Simulation summary

PBEsol ΔSCF on r²SCAN+rVV10 geometries predicts that a surface Si atom (bonded to 2 Si, and to O and Mo of the adsorbate; 0.1 Å above the adsorbate-free surface's top heavy atom) beside reacted MoO2Cl2 (split into Cl2HMoO (with H from the slab, on Si) and O (on Si)) on 2×1-reconstructed Si(100) slab with both atoms of every dimer singly H-terminated (adsorption density 0.85 nm⁻²) (remark: its lab check passed, but had no case like this; other products may be lower) has a Si 2p3/2 core-level binding energy (CLBE, from the surface's pre-adsorption vacuum level, aligned to one measured peak) of 104.98 eV and a Si 2p3/2 chemical shift referenced to the substrate's own Si 2p3/2 line of 0.99 eV.

HSE06 ΔSCF on r²SCAN+rVV10 geometries predicts that a Si atom (in C6H15O3Si; bonded to 3 O, and to O of the surface) of the adsorbed product of the step O-H* + Si(OEt)4 → O-Si(OEt)3* + EtOH on (101) surface of α-cristobalite SiO₂ with a single-silanol density of 4.9 nm⁻² (adsorption density 0.61 nm⁻²) (remark: its lab check passed, but had no case like this; the product may have lower forms) has a Si 2p3/2 core-level binding energy (CLBE, from the surface's pre-adsorption vacuum level, aligned to one measured peak) of 108.32 eV and a Si 2p3/2 chemical shift referenced to the substrate's own Si 2p3/2 line of -0.37 eV.